First-principles data

Calculations on the F-43m CdS(100)/Cmcm SnSe(010) interface with r2SCAN+rVV10 with HSE06 band edges yield a band offset VBM(CdS) − VBM(SnSe) of -1.34 eV and a band offset CBM(CdS) − CBM(SnSe) of 0.28 eV.

With r2SCAN+rVV10 with HSE06 band edges, we obtain for the Pm-3m BaSnO3(100)/Fm-3m LiF(100) interface a band offset VBM(BaSnO3) − VBM(LiF) of 2.83 eV and a band offset CBM(BaSnO3) − CBM(LiF) of -6.43 eV.

Calculations on the P4mm BaTiO3(100)/Fd-3m Ge(100) interface with r2SCAN+rVV10 with HSE06 band edges (remark: this method missed its lab check) yield a band offset VBM(BaTiO3) − VBM(Ge) of -3.08 eV and a band offset CBM(BaTiO3) − CBM(Ge) of -0.47 eV. In experiments on the interface of Ge with BaTiO3, the conduction band offset is 0.1 eV (in size, approximate; epitaxial a-axis film on Ge with half-monolayer Sr template).

With r2SCAN+rVV10 with HSE06 band edges, we obtain for I41/amd TiO2(112) on Pnma SrCaSn(001) a band offset VBM(TiO2) − VBM(SrCaSn) of -3.77 eV and a band offset CBM(TiO2) − CBM(SrCaSn) of -0.80 eV.